{"compound": "K3CePu2S6", "space_group": "No. 12", "method": "r²SCAN+rVV10", "Ce spin moment magnitude (with SOC) [μB]": 1.00, "Pu spin moment magnitude (with SOC) [μB]": 4.55, "total spin moment M_spin with spin–orbit coupling (SOC) [μB per formula unit]": 10.68}
{"compound": "C12H8N2O4S2", "space_group": "C2/c", "method": "r²SCAN+rVV10", "mean Bader charge on carbon atoms [e]": 0.02, "mean Bader charge on hydrogen atoms [e]": 0.11, "mean Bader charge on oxygen atoms [e]": -0.50, "mean Bader charge on nitrogen atoms [e]": 0.34, "mean Bader charge on sulfur atoms [e]": 0.11}
{"compound": "Li4TmY3Se8", "space_group": "No. 166", "method": "DFT (r2SCAN)", "in-plane electron effective mass m*_ab [mₑ]": 0.48, "conduction-band effective mass along c [mₑ]": 0.62}
{"compound": "Sr2Rh4SnSb3", "space_group": "No. 115", "method": "DFT (r2SCAN)", "E_f [eV/atom]": -0.77}